Computed values

Calculations on a (100)-oriented surface of LiFeP (P4/nmm) (slab thickness = 5.5 Å) with rSCAN (remark: doubtful: it includes the strain energy of another functional's geometry) yield a surface energy per unit area of 1.7 J m-2. With PET-MAD-S 1.6 (machine-learned potential), we obtain for the (11-20) surface of InGaAl2N4 (P3m1) (6.5 Å film) a surface energy per unit area of 1.7 J m-2. With WC, we obtain for a (110)-oriented surface of TiHfCN (P4/mmm) (slab thickness = 6.7 Å) (remark: doubtful: it includes the strain energy of another functional's geometry) a surface energy per unit area of 1.8 J m-2. With PET-MAD-S 1.6 (machine-learned potential), we obtain for a (100)-oriented surface of gallium(III) sulfide (Imm2) (slab thickness = 12.6 Å) a surface energy per unit area of 0.5 J m-2. With SevenNet-l3i5 (machine-learned potential), we obtain for the (110) surface of HgTe (F-43m) (9.3 Å film) a surface energy per unit area of 0.1 J m-2. With DFT-PBEsol, we obtain for a (001)-oriented surface of rock-salt indium nitride (slab thickness = 18.6 Å) a surface energy per unit area of 0.9 J m-2. Calculations on a (0001)-oriented surface of hexagonal sodium antimonide (P6$_3$/mmc) (slab thickness = 9.5 Å) with DFT-r2SCAN yield a surface energy per unit area of 0.3 J m-2. Calculations on a (10$\bar{1}$0)-oriented surface of AlInO$_3$ (P6$_3$/mmc) (slab thickness = 8.5 Å) with DFT-PBEsol yield a surface energy per unit area of 1.1 J m-2. With DFT-r2SCAN, we obtain for a (110)-oriented surface of ordered Cd$_{0.5}$Hg$_{0.5}$Te (Pmc2$_1$) (slab thickness = 11.9 Å) a surface energy per unit area of 0.2 J m-2. Calculations on a (010)-oriented surface of MgAl$_2$ (Cmmm) (slab thickness = 6.3 Å) with DFT (LDA) (remark: doubtful: it includes the strain energy of another functional's geometry) yield a surface energy per unit area of 1.0 J m-2. Calculations on a (11$\bar{2}$0)-oriented surface of GeSiC (P3m1) (slab thickness = 5.0 Å) with PET-OMat-S (machine-learned potential) yield a surface energy per unit area of 1.1 J m-2. With PET-OMat-S (machine-learned potential), we obtain for a (100)-oriented surface of WCu (P4/nmm) (slab thickness = 6.4 Å) a surface energy per unit area of 2.4 J m-2. When ZrO2 (tetragonal, P42/nmc) is measured, the mean surface energy is 0.9 J/m² (powder, nanostructure, surface enthalpy, nanocrystalline, area from XRD crystallite size, oxide melt solution calorimetry). Calculations on a (100)-oriented surface of tetragonal zirconia (slab thickness = 9.1 Å) with rigid-ion Morse (force field) (remark: doubtful) yield a surface energy per unit area of 2.5 J m-2. Calculations on the (100) surface of AgAl4 (C2/m) (12.3 Å film) with DFT-PBEsol yield a surface energy per unit area of 1.1 J m-2. Calculations on a (010)-oriented surface of Si$_2$P$_2$S (Cmc2$_1$) (slab thickness = 6.3 Å) with DFT-PBEsol yield a surface energy per unit area of 0.3 J m-2. Calculations on a (010)-oriented surface of calcium plumbate (Pbam) (slab thickness = 14.6 Å) with DFT-PBE (remark: doubtful: it includes the strain energy of another functional's geometry) yield a surface energy per unit area of 1.2 J m-2.